DFT results

[r²SCAN] cesium calcium yttrium bromide (Cs₂CaYBr₆) (R3m, No. 160): magnetic moment per atom = 0.0 μB/atom
[PBE] potassium manganese titanium sulfide (K₂MnTiS₄) (C2, No. 5): magnetic moment per atom = 0.0 μB/atom
[r2SCAN+rVV10] UZrO4Cl2 (Amm2): magnetic moment per atom = 0.0 μB/atom
[r2SCAN+rVV10] RbBeP (P4/nmm): magnetic moment per atom = 0.0 μB/atom
[r²SCAN] magnesium cadmium antimonide (Mg₂CdSb₂) (P3m1, No. 156): magnetic moment per atom = 0.0 μB/atom
[r²SCAN] uranium tin nitride (U₂SnN₂) (I4/mmm, No. 139) (remark: the magnetic order is undecided): magnetic moment per atom = 0.6 μB/atom
[r²SCAN] sodium tantalum tungsten hydride (Na₂Ta₄W₅H₁₁) (I4mm, No. 107): magnetic moment per atom = 0.0 μB/atom
[PBE] lithium yttrium manganese telluride (Li₂Y₃Mn₂Te₈) (R3̄m, No. 166): magnetic moment per atom = 0.6 μB/atom
[r²SCAN] ytterbium indium germanide (Yb₂InGe₂) (P4/mbm, No. 127): magnetic moment per atom = 0.0 μB/atom
[PBEsol] V2O5 (Fdd2): magnetic moment per atom = 0.0 μB/atom
[r2SCAN+U] V3SiO6 (P-1): magnetic moment per atom = 0.0 μB/atom
[r²SCAN] TiCuAl (Cmcm): magnetic moment per atom = 0.4 μB/atom
[r²SCAN] strontium nickel cobalt nitride (Sr₂NiCoN₂) (P4₂/mnm, No. 136): magnetic moment per atom = 0.2 μB/atom
[r²SCAN] cesium chromium molybdenum sulfide (Cs₂CrMoS₄) (C2, No. 5): magnetic moment per atom = 0.0 μB/atom
[r2SCANh] magnesium cadmium sulfide (Mg₃Cd₂S₅) (C2, No. 5): magnetic moment per atom = 0.0 μB/atom
[r²SCAN] rubidium fluoride (RbF₂) (Pa3̄, No. 205) (remark: the magnetic order is undecided): magnetic moment per atom = 0.3 μB/atom
[r2SCAN+rVV10] BiGeTaO6 (Cc): magnetic moment per atom = 0.0 μB/atom
[r²SCAN] potassium platinum hydride (K₂PtH₄) (P4₂/mnm, No. 136): magnetic moment per atom = 0.0 μB/atom
[PBE] Tb-Mg compound TbMg₂ (P6/mmm, No. 191) (remark: 4f moments left out): magnetic moment per atom = 0.0 μB/atom
[r²SCAN] Li₅Mg₄SiAs₃ (P4̄3m, No. 215): magnetic moment per atom = 0.0 μB/atom
[PBEsol] KCr4O8 (I4/m): magnetic moment per atom = 0.7 μB/atom [measured: saturation moment per atom = 0.68 μB]
[PBE] Mg2CoNi3 (P63/mmc): magnetic moment per atom = 0.3 μB/atom
[r²SCAN] antiperovskite La₃InN: magnetic moment per atom = 0.0 μB/atom
[r²SCAN] manganese bismuth antimonide (Mn₄Bi₃Sb) (P6̄m2, No. 187): magnetic moment per atom = 1.9 μB/atom